DFT results

H2 on dehydrated amorphous SiO2 with strained, exposed Si and 1.4 free OH/nm², not dissociated, surface concentration 0.69E14 cm-2 by r2SCAN+rVV10 (remark: one small patch, and a learned potential made the glass; the surface is metastable, as it has a lower form) → d_min(H_ads···H_surf), nonbonded 2.12 angstrom, largest change in H-H bond length on adsorption 0.005 angstrom
C2H6 adsorbed on Si(111), with one H on each top Si atom, coverage 0.87 per nm², intact by r2SCAN+rVV10 → d_min(H_ads···H_surf), nonbonded 2.50 angstrom, largest adsorption-induced change in C-H bond length 0.001 angstrom, largest change in C-C bond length on adsorption 0.000 angstrom